Simulation summary

the third transition state in the aqueous oxidation of the Si-Si bond of Si(OH)F-Si on an edge of a ten-atom cage cut from silicon and capped with H, as on a (100) face (a cluster model of silicon) by peracetic acid with HF (3 further explicit waters, etchant at 1 mol/L, its parts already together, multistep oxidation; at this point: Si-O forms, Si-Si breaks, O-O breaks and 4 H transfers) was studied in ωB97M-V/SMD//B3LYP-D4, where its Si-Si WBO (bond to leaving group) equals 0.70, its intrinsic atomic orbital (IAO) charge on the Si center equals 1.22 e and its IAO charge on the leaving Si equals 0.02 e. Within ωB97M-V/SMD//B3LYP-D4, the first transition state in the aqueous oxidation of the Si-Si bond of Si(OH)3-SiH2F (a cluster model of silicon) by H2O2 (3 further explicit waters, etchant at 1 mol/L, multistep oxidation; at this point: Si-O forms and H transfer) is found to have a Si-Si WBO (bond to leaving group) of 0.87, an intrinsic atomic orbital (IAO) charge on the Si center of 1.48 e and an IAO charge on the leaving Si of 0.82 e. Within ωB97M-V/SMD//B3LYP-D4, the first transition state in the aqueous cleavage of the Si-Si bond of SiH3-SiH3 (a cluster model of silicon) by F⁻ (6 further explicit waters, etchant at 1 mol/L, associative path; at this point: Si-F forms) is found to have a Si-Si WBO (bond to leaving group) of 1, an intrinsic atomic orbital (IAO) charge on the Si center of 0.46 e, an IAO charge on the leaving Si of 0.38 e and a Wiberg bond index of the forming Si–F bond of 0.12. the first transition state in the aqueous oxidation of the Si-Si bond of Si(OH)3-Si(SiH3)(GeH3)2 (a cluster model of SiGe) by peracetic acid (3 further explicit waters, etchant at 1 mol/L, multistep oxidation; at this point: Si-O forms and H transfer) was studied in ωB97M-V/SMD//B3LYP-D4, where its Si-Si WBO (bond to leaving group) equals 0.87, its intrinsic atomic orbital (IAO) charge on the Si center equals 1.54 e, its IAO charge on the leaving Si equals -0.16 e and its Wiberg bond index of the forming Si–O bond equals 0.24.